Calculated properties

cubic ordered Ga₀.₂₅Al₀.₇₅Sb (P4̄3m); r²SCAN+rVV10; V/N 29.0 Å³ per atom
MgBeTe2 (Pna21); HSE06; ΔE_f -0.73 eV per atom
trigonal iron gallium telluride Fe₃Ga₂Te₃ (P3̄m1); r2SCAN (remark: the magnetic order is undecided); maximum local magnetic moment 2.84 Bohr magnetons; volume magnetization μ_0M 0.46 T; magnitude of the spin polarisation P at the Fermi energy 11 %; energy of the lowest non-ferromagnetic order relative to the ferromagnetic state 0.0 meV per magnetic atom
Ba2La2Nd2Mg3HfTa2O18 (P21/c); r2SCAN; rigidity modulus 78 GPa; Young's modulus 198 GPa
orthorhombic scandium magnesium boride ScMgB₄ (Immm); r2SCAN; rigidity modulus 169 GPa; Young's modulus 383 GPa
monoclinic cesium manganese oxide CsMn₄O₈ (Cm); HSE06; calculated direct gap E_g^dir 2.32 eV
(011̄2)-oriented trigonal tin telluride SnTe₂ surface (P3̄m1); r²SCAN+rVV10; work function φ 5.29 eV
tetragonal Zr₂CN (I4₁/amd), spin-orbit: if heavy; r2SCAN; minimum over directions of the phonon-limited resistivity ρ at room temperature (r2SCAN, with SOC correction if any) 11.91 μΩ-cm; resistivity anisotropy ρ_max/ρ_min (r2SCAN, with any spin-orbit correction) 1.63; phonon contribution to the resistivity at 77 K from Ziman's formula with the r2SCAN functional and any spin-orbit coupling (SOC) correction 0.87 μΩ-cm; relative temperature coefficient of the electron-phonon resistivity, d(ln ρ)/dT, at room temperature 0.480 % per K; τ_Drude (300 K, r2SCAN, SOC-corrected where applicable) 10.3 fs; ħω_p (r2SCAN, incl. any SOC correction) 5.89 eV
Ge4TeSe3 (R3m); r²SCAN+rVV10; ΔE_f -0.13 eV per atom
Sc3SiSe2 (Immm), (130) surface; r2SCAN; γ_surf 0.69 J/m^2
antiperovskite Nd₃InN (Pm3̄m); r2SCAN; ΔE_f -1.04 eV per atom
tetragonal copper scandium sulfide Cu₃ScS₄ (I4̄2m); r2SCAN; ρ 3.93 g/cm3; signed distance to the hull of all other phases (positive above) 123 meV per atom; E_coh 4.21 eV per atom; density of states at the Fermi energy 0.69 per eV per atom